Cu2Mn(AsO4)2(101) slab (P-1) by r2SCAN+U → surface formation energy 0.50 J/m²
Heusler Ru2TaGa (Fm-3m), (111) surface by r2SCAN+rVV10 → surface formation energy 3.55 J/m²
WC-type ZrSe(20-21) slab by DFT-r2SCAN → surface formation energy 1.53 J/m²
thallium bismuth diselenide (TlBiSe2) (R-3m), (0001) surface by DFT-r2SCAN → surface formation energy 0.20 J/m²
Mg2NbN3(20-1) slab (C2/c) by DFT-r2SCAN → surface formation energy 1.00 J/m²
ZnSc2S4(100) slab (Fd-3m) by r2SCAN+rVV10 → surface formation energy 0.84 J/m²
MgPtIn (Pnma), (100) surface by r2SCAN+rVV10 → surface formation energy 1.15 J/m²
Ca2AgZn(102) slab (P4/mmm) by r2SCAN+rVV10 → surface formation energy 0.82 J/m²
Rh2UO6(100) slab (P42/mnm) by DFT-r2SCAN → surface formation energy 1.57 J/m²
La2IrPd3Ge4(103) slab (P-4m2) by DFT-r2SCAN → surface formation energy 0.98 J/m²
ZrSnO3(011) slab (Amm2) by r2SCAN+rVV10 (remark: may be polar) → surface formation energy 2.13 J/m²
SrZn3Ga(103) slab (I4mm) by DFT-r2SCAN → surface formation energy 0.84 J/m²
TiZn2Ge(001) slab (P4/mmm) by DFT-PBEsol → surface formation energy 1.24 J/m²
Ag2ZnSnTe3S(010) slab (Cm) by r2SCAN+rVV10 → surface formation energy 0.45 J/m²
orthorhombic zinc monoantimonide(010) slab (Pbca) by r2SCAN+rVV10 → surface formation energy 0.58 J/m²
Ag4In4WO4(SeO4)7(11-1) slab (Cm) by DFT-r2SCAN (remark: perhaps lowered by a distortion) → surface formation energy 0.47 J/m²
α-cobalt metal(0001) slab (P63/mmc) by DFT-r2SCAN → surface formation energy 2.18 J/m²; vs observed: Co (β (HCP), P63/mmc): mean surface energy 2.1 J/m²
Zr2V3Ru (P63/mmc), (21-30) surface by DFT-r2SCAN → surface formation energy 2.42 J/m²
SbAs3Te6 (P21/m), (301) surface by r2SCAN+rVV10 → surface formation energy 0.22 J/m²
Zr2Pt(110) slab (I4/mcm) by DFT-r2SCAN → surface formation energy 1.94 J/m²
rock salt rubidium bromide(110) slab (Fm-3m) by DFT-r2SCAN → surface formation energy 0.19 J/m²
Cu2HgSiTe3S(001) slab (Cm) by r2SCAN+rVV10 (remark: may be polar) → surface formation energy 0.83 J/m²
TaNi3(102) slab (Pmmn), spin-unpolarized by r2SCAN+rVV10 → surface formation energy 3.05 J/m²
AgMg2GaTe4(101) slab (I-42m) by r2SCAN+rVV10 → surface formation energy 0.51 J/m²
Ti4Ge3Si (P21/m), (100) surface by DFT-PBEsol → surface formation energy 1.67 J/m²
Rb2SrBr4(130) slab (Pbam) by r2SCAN+rVV10 → surface formation energy 0.29 J/m²
AlGeTe3(0001) slab (P-31m) by DFT-r2SCAN → surface formation energy 0.03 J/m²
Ag6Mo10O33(010) slab (P-1) by DFT-r2SCAN → surface formation energy 0.15 J/m²
PbSn4Te5(001) slab (I4/mmm) by r2SCAN+rVV10 → surface formation energy 0.34 J/m²
Zr2Ni6Cu(111) slab (C2/m), spin-unpolarized by DFT-r2SCAN → surface formation energy 2.40 J/m²
Pd4GaSi(120) slab (Pmc21) by DFT-r2SCAN → surface formation energy 1.60 J/m²
NdMg5Ni (Cmcm), (021) surface, no spin by DFT-PBEsol → surface formation energy 0.97 J/m²